{"formula": "LN-type ZnSnO₃", "xc": "Boltzmann equation in r²SCAN", "share of the lattice thermal conductivity that is tunnelling between modes at 300 K by the Boltzmann equation in r2SCAN [%]": 5.00, "ratio of the best direction's lattice thermal conductivity to the worst's at 300 K by the Boltzmann equation in r2SCAN": 1.15, "lattice thermal conductivity in r2SCAN at 300 K in the worst direction [W/(m K)]": 7.69, "mean width of the phonons, as a share of their frequency, at 300 K by the Boltzmann equation in r2SCAN [%]": 2.30, "mean lattice thermal conductivity at 300 K by the Boltzmann equation in r2SCAN [W/(m K)]": 8.07}
{"formula": "BaCaFeN₂", "sg": "C2/m", "xc": "DFT-r2SCAN", "bulk modulus [GPa]": 57}
{"formula": "Ge₂Te₃", "sg": "C2/m", "xc": "DFT-HSE06", "calculated band gap [eV]": 1.15}
{"formula": "AgIn₅Te₈", "sg": "P4̄2m", "xc": "AMSET without the carriers' screening of phonons (r²SCAN's bands fitted to HSE06's, with spin-orbit coupling)", "mobility of holes at 600 K by AMSET [cm²/(V s)]": 18, "peak power factor with holes at 600 K by AMSET [μW/(cm K²)]": 11.9, "Seebeck coefficient with 10¹⁹ holes per cm³ at 600 K by AMSET [μV/K]": 353, "peak figure of merit with holes at 600 K for an assumed lattice": 0.36, "mobility of holes at 600 K by AMSET along the second-best axis [cm²/(V s)]": 21, "rate at which polar phonons scatter holes in the pure crystal at 600 K [per ps]": 125.8}
{"formula": "InAlTe3", "sg": "Cc", "xc": "DFT-r2SCAN", "volume [Å³/atom]": 34.9}
{"formula": "In₂PbTe", "sg": "I4̄2d", "case": "(211) surface", "xc": "r²SCAN+rVV10", "surface energy [J/m2]": 0.43}
{"formula": "WO₃", "sg": "P2₁/c", "case": "gap: own, wavelength: 589, thickness: 500", "xc": "r²SCAN with independent particles and r²SCANh's gap, where absorption reaches 1 per μm", "remark": "0.56 eV above the gap", "photon energy at which absorption reaches 1 per μm [eV]": 3.63}
{"formula": "Li5VSi2O8", "sg": "P21", "xc": "r²SCAN+U", "calculated band gap [eV]": 2.15}